When the gas-phase oxidative addition Ir(C2H4)Cp + CH3OH → IrH(C2H4)(CH3O)Cp is calculated with transition-state theory with Eckart tunneling on ωB97M-V//ωB97X-D3(BJ) (remark: this method missed its lab check on rates; overstated, as the saddle lies below the reactants; may be far slower at low pressure), the log10 of the reaction probability per collision (100 °C, high-pressure limit) is -5.1, the log10 of the reaction probability per collision (200 °C, high-pressure limit) is -5.2, the log10 of the reaction probability per collision (300 °C, high-pressure limit) is -5.2 and the log10 of the reaction probability per collision (400 °C, high-pressure limit) is -5.3.
When a (001)-stacked superlattice of perovskite-structured SrTiO$_{3}$ and BaTiO$_{3}$ (1 and 1 cation planes in turn, stress-free, space group Cm, pseudocubic axes a ≤ b, single domain at 0 K and fixed strain) is calculated with r²SCAN+rVV10 with PBEsol's Born charges and ε∞ (remark: this method missed its lab check; seems to include a switch that may be irreversible; the cell is polar, so this may be a frozen ferroelectric's response; omits the quantum motion that keeps real SrTiO3 non-polar), the permittivity between fields of ±1 MV/cm (normal to the layers) is 265, the polarization induced by 1 MV/cm (normal to the layers, in the stiffer sense) is 6.29 μC/cm², the energy density stored at 1 MV/cm (normal to the layers, in the stiffer sense) is 2.80 J/cm³, the polarization induced by 1 MV/cm (normal to the layers, in the softer sense) is 40.38 μC/cm² and the energy density stored at 1 MV/cm (normal to the layers, in the softer sense) is 3.63 J/cm³.
We ran r²SCAN+rVV10 on a Ru atom (in O3Ru; bonded to 3 O, and to 2 Ru of the surface) of the adsorbed product of the step RuO4 → RuO3* + O* on clean Ru(0001) surface (θ = 0.99 nm⁻²) (remark: the product may have lower forms) and found that its shortest bond length Ru-O is 1.67 Å, its longest bond length Ru-O is 1.96 Å, its shortest bond length Ru-Ru (to the surface) is 2.54 Å, its longest bond length Ru-Ru (to the surface) is 2.64 Å and its height above the adsorbate-free surface's top heavy atom is 2.1 Å.
We ran HSE06-D3(BJ)//r²SCAN+rVV10 on the reaction GeH4(g) + H* → GeH3* + H2(g) (exchange with a surface group; the molecule's Ge atom gives one of its own H atoms to the leaving group, and takes the surface's) at a surface Ge atom next to Si on H-passivated Si(001)-(2×1) (A = 2.36 nm² per surface cell) (remark: not checked against measurements) and found that its activation barrier (from the adsorbed state) is 2.16 eV, its transition-state energy (relative to the separated reactants) is 1.86 eV, its reverse barrier (from the adsorbed products) is 2.43 eV and its overall barrier (largest rise from any state to a later one, desorption included) is 2.16 eV.
When anatase TiO$_{2}$ co-doped with 2 Ga and 1 Mo on Ti sites per 16 formula units (lowest in energy of the arrangements tried, relaxed to σ$_{ij}$ = 0, P$\bar{4}$m2 space group, indexed on the ideal anatase cell with a ≤ b) is calculated with LDA (remark: the same calculation in PBEsol on the r2SCAN+rVV10 structure missed its lab check), the optical permittivity along a is 6.56, the optical permittivity along b is 6.56 and the optical permittivity along c is 6.06.
We ran PBEsol on the (10-11) twin boundary in corundum Al2O3 (remark: from thin grains and few k-points, so it can be tenths of an eV off; the two grains' band edges are offset, which narrows the gap; a lower structure may exist) and found that its highest occupied level relative to the bulk valence band maximum is 0.37 eV and its lowest empty level relative to the bulk conduction band minimum is -0.13 eV.
We ran r²SCAN+rVV10 on TiO$_{2}$ (anatase) (101) surface, clean before treatment, with O loss of 2.6 atoms/nm² compensated by 2 Br per lost O (surface area of 1.16 nm² per cell) and found that its mean Bader charge before the modification (surface Ti bonded to 1 Br of the added atoms) is 2.31 e, its mean Bader charge after the modification (surface Ti bonded to 1 Br of the added atoms) is 2.27 e, its mean length of the intact back bonds to O before the modification (surface Ti bonded to 1 Br of the added atoms) is 1.950 Å and its mean length of the intact back bonds to O after the modification (surface Ti bonded to 1 Br of the added atoms) is 1.945 Å.
We ran B2GP-PLYP-D3(BJ)//ωB97X-D3(BJ) on the gas-phase ion-pair formation e⁻ + SnMe3(NEt2) → SnMe2(NEt2)⁺ + CH3⁻ + e⁻ (remark: not checked against measurements) and found that its thermochemical threshold energy at 0 K is 8.64 eV.
We ran ωB97M-V//ωB97X-D3(BJ) on the gas-phase dissociation TaF4(NHtBu) → TaF3(NHtBu) + F (remark: not checked against measurements) and found that its bond dissociation energy at 0 K is 6.14 eV.
When the homogeneous gas reaction in which NbF$_{5}$ and AlH$_{3}$ swap ligands to yield NbHF$_{4}$ and AlH$_{2}$F is calculated with ωB97M-V//ωB97X-D3(BJ), the Eckart tunneling factor at the highest transition state (100 °C) is 1, the Eckart tunneling factor at the highest transition state (200 °C) is 1, the Eckart tunneling factor at the highest transition state (300 °C) is 1 and the Eckart tunneling factor at the highest transition state (400 °C) is 1.
When cleavage of the CrH–H bond in gas-phase CrH$_{2}$ is calculated with CCSD(T)//ωB97X-D3(BJ) (remark: not checked against measurements), the bond dissociation energy at 0 K is 2.14 eV.
We ran r2SCAN on Al_W at the (114)[1$\bar{1}$0] symmetric tilt grain boundary in C11b WSi$_{2}$ (W-site substitution at the loosest site, GB area per solute 0.82 nm²) (remark: not checked against measurements) and found that its segregation energy from a substitutional site in bulk WSi2 (negative if bound) is -1.51 eV.
When (2,4-dimethylpentadienyl)(ethylcyclopentadienyl)ruthenium adsorbed on a full inhibitor layer of butylphosphonic acid (bound by BuPO3H2 + OH* → PC4H10O3* + H2O; 0.7 per nm²) on model SiOCH: methylated a-SiO$_{2}$, 2.8 Si-CH$_{3}$ nm⁻², 1.4 OH nm⁻² (A = 1.45 nm² per cell) is calculated with HSE06-D3(BJ)//r²SCAN+rVV10 (remark: not checked against measurements; one patch of a glass that a learned potential made; the slab may have a lower form), the molecular adsorption energy (negative if bound) is -0.97 eV.
When a Mo atom (bonded to 4 N) of gaseous tetrakis(dimethylamido)molybdenum (Mo(NMe2)4) (one molecule in free space) is calculated with r²SCAN ΔSCF on r²SCAN+rVV10 geometries (remark: its lab check passed, but lacked some of these elements; its calibration, in a metal, may not carry over; less sure for a transition metal in a compound), the core-level Mo 3d5/2 binding energy (from the vacuum level, calibrated to one measured line) is 233.50 eV.
When the gas-phase dissociative ionization e⁻ + NbCl4(NCO) → NbCl3(NCO)⁺ + Cl + 2 e⁻ is calculated with PBE0-D3(BJ)//ωB97X-D3(BJ) (remark: not checked against measurements), the thermochemical threshold energy at 0 K is 10.54 eV.
We ran PBEsol on HSE06 geometries on F on O's site next to F on O's site in monoclinic HfO2 (space group P21/c) (charge -1, spin 1/2, on the O site with 3 Hf at a mean 2.08 Å and the O site with 3 Hf at a mean 2.08 Å, about C1 symmetry, nucleus: Hf with 6 O at 2.03 to 2.39 Å and 1 F at 2.33 Å, 3.56 Å from the atom with the most spin) (remark: hardly checked against measurements for such a metal; the orbital term is left out, and may be large; the isotropic part lacks core polarization) and found that its isotropic ¹⁷⁷Hf hyperfine coupling a is -22.1 MHz and its axial ¹⁷⁷Hf hyperfine coupling b (A∥ = a + 2b) is -1.11 MHz.